Calculated properties

compound  system  method  remark  shift of the vacuum level by the adsorbate (relative to the adsorbate-free surface) [eV]
hydroxylated wurtzite ZnO(101̄0), with 3.0 terminal OH, 3.0 bridging OH and 3.0 H₂O per nm² of surface  adsorbed product of the step O-H* + AlCl3 → O-AlCl2* + HCl, surface coverage 0.75 nm⁻²  r2SCAN on r2SCAN+rVV10 geometries  the product may have lower forms  0.68